Computed values

According to HSE06+D3(BJ), monoclinic Ti2S3Se (Pm) (remark: doubtful) has a computed direct gap E_g,dir of 0.533 eV.
At the DFT-LDA level, tetragonal TaRuCo2 (I4/mmm) (+1.6% biaxial strain in the (001) plane, other dimensions held) shows a DOS near E_F (about ±0.2 eV) of 0.941 states/eV per atom and a ⟨v_F⟩ of 2.707 10⁵ m/s.
According to DFT (PBEsol), Zr2N2O (I4/mmm) has a lowest zone-center optical phonon frequency (negative if imaginary) of 161.4 cm-1, a one-third of the trace of the high-frequency dielectric tensor of 5.951 and a n_avg (long-wavelength limit, mean over directions) of 2.439.
According to PET-OMAD-S (machine-learned potential), tetragonal HfZrInAl (P4mm) has a C44 of 80.14 GPa, a ν_VRH of 0.274, a v_L (polycrystal) of 4.587 km/s, a transverse sound velocity v_t of the polycrystalline aggregate of 2.558 km/s and a Θ_D (elastic) of 313.4 K.
According to r2SCAN+rVV10, triclinic C24H15F6O8NS8 (P-1) has a volume of 10 A^3/atom.
At the OFR2 level, cubic CuIr7 (Fm-3m) (-2% biaxial strain in the (001) plane) (remark: doubtful: the average over energy may be far from the value at the Fermi level itself, and can even change the other way) shows a DOS near E_F (about ±0.2 eV) of 1.290 states/eV per atom.
According to DFT (PBEsol), rhombohedral Cd3ZnSTe3 (R3m) (remark: without LO-TO splitting) has a highest Γ-point phonon frequency of 269 cm-1.
According to PET-OMat-S (machine-learned potential), WTi2SiC4 (P3m1) has a volume of 13 A^3/atom.